Calculated properties

With r2SCAN+rVV10, we obtain for As on W's site in free-standing monolayer 2H-WSe2 (remark: a lower bound, as the guest's own compounds aren't counted; not checked against measurements) a neutral-state formation energy at W-rich chemical potentials, with solid arsenic as the As source of 4.44 eV and a neutral-state formation energy at Se-rich chemical potentials, with solid arsenic as the As source of 2.81 eV.